Simulation summary

the gas-phase reaction ZrF4(CO) → ZrF4 + CO | PBE0-D3(BJ) | d_reactant(Zr-C), leaving ligand 2.732 Å | total Wiberg-Mayer bond order to the leaving ligand 0.21 | inverse compliance constant of the breaking bond 23 N/m | net Bader charge on the leaving group in the reactant 0.04 e | vertical bond dissociation energy, electronic energy only 37 kJ mol⁻¹